DFT results

formula, space group, functional, volume per atom [Å^3/atom]
Ag3WO3F3, R3, DFT (r2SCAN), 14.0
tetragonal LaHO, "P4/nmm, tetragonal", DFT (r2SCAN), 15.5